Calculated properties

DFT-PBEsol run on α-cristobalite SiO2(101) with 4.9 single silanols per nm², band of the S-H stretch of SH bonded to Hf (one mode per cell) at the reacting site after the step O-HfI3* + H2S → O-HfI2(SH)* + HI (earlier: HfI4 binds at O-H and loses I as HI), 1.6 nm² cell (remark: not checked against measurements; the product may have lower forms; rough, from few k-points) finished: infrared intensity (per cell, summed over both in-plane directions) = 0.0 km/mol
r2SCAN+rVV10 run on β-Si3N4(0001) with NH2 and NH coverages of 6.0 and 6.0 nm⁻², band of the Si-N stretch of NH2 bonded to Si (2 modes per cell) at the reacting site after the step N-H* + Mo(NtBu)2(NMe2)2 → N-Mo(NtBu)2(NMe2)* + HNMe2, A_cell = 1.5 nm² (remark: not checked against measurements; the product may have lower forms) finished: infrared intensity (per cell, field normal to the surface) = 0.0 km/mol
r2SCAN+rVV10 run on Si0.5Ge0.5(100), dimers OH-terminated on Si and H-terminated on Ge, alternating sides along the row, band of the O-H stretch of OH bonded to Si (4 modes per cell), A_cell = 1.2 nm² (remark: not checked against measurements; one random arrangement of the alloy) finished: infrared intensity (per cell, field normal to the surface) = 70 km/mol
rev-vdW-DF2 run on Si(001)-(2×1):H surface, band of the Si-H stretch of SiH bonded to two Si and Sn (one mode per cell) at the reacting site before the step H* + H* → H2(g) (at neighbouring atoms of two dimers in one row (Si-H and Sn-H)), A_cell = 2.4 nm² (remark: not checked against measurements) finished: infrared intensity (per cell, field normal to the surface) = 18 km/mol
DFT-PBEsol run on InGaZnO4 (amorphous, surface OH: 6.9 nm⁻²), band of the bend of OH bonded to Ga and In (the 3rd highest in wavenumber of 3 such; one mode per cell) at the reacting site after the step O-H* + O-SiH2(NEt2)* → (O)2SiH2* + HNEt2 (earlier: SiH2(NEt2)2 binds at O-H and loses NEt2 as HNEt2), A_cell = 1.2 nm² (remark: not checked against measurements; one small patch, and a learned potential made the glass; the product may have lower forms) finished: infrared intensity (per cell, field normal to the surface) = 0.1 km/mol
DFT-PBEsol run on (0001)-oriented α-Al2O3 with a hydroxylated surface (15.3 bridging OH sites/nm²), band of the O-H stretch of weakly hydrogen-bonded OH bonded to two Al (the lower in wavenumber of 2 such; one mode per cell) at the reacting site before the step O-SiMe3* + AlMe3 → O-AlMe2* + SiMe4 (earlier: SiMe3(NMe2) binds at O-H and loses NMe2 as HNMe2), A_cell = 1.4 nm² (remark: not checked against measurements; rough, from few k-points) finished: infrared intensity (per cell, summed over both in-plane directions) = 47 km/mol
r2SCAN+rVV10 run on Ge(001)-(2×1) with its outermost layer of Si, otherwise H-terminated, band of the bend of H bonded to two Si (mixed with the bend of SiH bonded to two Ge; the higher in wavenumber of 2 such; one mode per cell) at the reacting site after the step Cl* + H* → HCl(g) (with both atoms from the first of two neighbouring top atoms that aren't dimerised (SiH-Cl and SiH-H); each site atom also has an outer H), A_cell = 2.6 nm² (remark: not checked against measurements; the product may have lower forms) finished: infrared intensity (per cell, field normal to the surface) = 1.8 km/mol
DFT-PBEsol run on hydroxylated monoclinic ZrO2(001), with 7.5 bridging OH per nm², band of the O-H stretch of OH bonded to Mo and two Zr (one mode per cell) at the reacting site after the step O-H* + MoO2Cl2 → O-MoO2Cl* + HCl, 1.1 nm² cell (remark: not checked against measurements; the product may have lower forms; rough, from few k-points) finished: infrared intensity (per cell, summed over both in-plane directions) = 150 km/mol
r2SCAN+rVV10 run on hydroxylated (-111) face of monoclinic-phase HfO2 with singly coordinated OH at 2.3 nm⁻² and bridging OH at 2.3 nm⁻², band of the Hf-O stretch of O bonded to Hf and Mo (mixed with the antisymmetric Hf-O stretch of O bonded to three Hf and Mo; Mo-O stretch of O bonded to three Hf and Mo; one mode per cell) at the reacting site before the step O-MoO2Cl* + H2O → O-MoO2(OH)* + HCl (earlier: MoO2Cl2 binds at O-H and loses Cl as HCl), A_cell = 1.3 nm² (remark: not checked against measurements; less sure, as it couples to atoms that were held) finished: infrared intensity (per cell, field normal to the surface) = 14 km/mol
DFT-PBEsol run on bare Ru(0001), band of the symmetric Ru-Si stretch of Si bonded to two C and three Ru (mixed with the motion of the slab's own bonds; one mode per cell) at the reacting site after the step SiMe3* → SiMe2* + Me* (earlier: SiMe3(NMe2) dissociates at its bond to NMe2), 1.0 nm² cell (remark: not checked against measurements; the product may have lower forms) finished: infrared intensity (per cell, field normal to the surface) = 1.0 km/mol
rev-vdW-DF2 run on bare GaN(10-10) surface with no adsorbates, band of the Mo-O stretch of O bonded to Mo (one mode per cell) at the reacting site after the step MoO2Cl2 → MoO2Cl* + Cl*, A_cell = 1.0 nm² (remark: not checked against measurements; the product may have lower forms) finished: infrared intensity (per cell, field normal to the surface) = 39 km/mol
DFT-PBEsol run on cubic (zinc-blende) ZnS(110) with H2S adsorbed two-thirds molecularly and one-third dissociatively as SH and H, at one molecule per surface Zn site, band of the S-H stretch of hydrogen-bonded SH2 bonded to Zn (the lower in wavenumber of 2 such; one mode per cell) at the reacting site before the step S-H* + HfCl4 → S-HfCl3* + HCl, A_cell = 1.2 nm² (remark: not checked against measurements; rough, from few k-points) finished: infrared intensity (per cell, summed over both in-plane directions) = 4900 km/mol